Simulation summary

According to r²SCAN, orthorhombic HfVP in Pnma, #62 has a magnetic moment of 0.00 μB per atom.

According to r²SCAN, monoclinic CsNaV₂O₆ in C2/c, #15 has a magnetic moment of 0.00 μB per atom.

At the GGA-PBE level, orthorhombic LiBeBr₃ in Cmc2₁, #36 shows a magnetic moment of 0.00 μB per atom.

At the r²SCAN level, cubic LuMg₃ in Fm-3m, #225 shows a magnetic moment of 0.00 μB per atom.

According to GGA-PBE, hexagonal BaMgAu in P-62m, #189 has a magnetic moment of 0.00 μB per atom.

At the r²SCAN+rVV10 level, tetragonal ordered YSb₀.₅As₀.₅ in I4₁/amd, #141 shows a magnetic moment of 0.00 μB per atom.

At the r²SCAN level, tetragonal Ba₂ScOsO₆ in I4/mmm, #139 shows a magnetic moment of 0.00 μB per atom.

According to r²SCAN, monoclinic TlLaOSe in C2/m, #12 has a magnetic moment of 0.00 μB per atom.

At the r²SCAN+D4 level, rhombohedral ordered P₂Br₁.₅Cl₅.₅ in R3, #146 shows a magnetic moment of 0.00 μB per atom.

At the r²SCAN level, monoclinic RhBi₂ in P2₁/c, #14 shows a magnetic moment of 0.00 μB per atom.

At the GGA-PBE level, PdIn in Pm-3m shows a magnetic moment of 0.00 μB per atom.

At the r²SCAN level, TlCuMnF6 in C2/c (remark: the magnetic order is undecided) shows a magnetic moment of 0.00 μB per atom.

According to r²SCAN, orthorhombic LuScB₈ in Cmmm, #65 has a magnetic moment of 0.00 μB per atom.

At the r²SCANh level, trigonal RbLuW₂O₈ in P-3m1, #164 shows a magnetic moment of 0.00 μB per atom.

At the GGA-PBE level, triclinic Pb₂S₅O₆(SO₄) in P1, #1 shows a magnetic moment of 0.00 μB per atom.

At the GGA-PBE level, Pd8Pt in I4/mmm shows a magnetic moment of 0.00 μB per atom.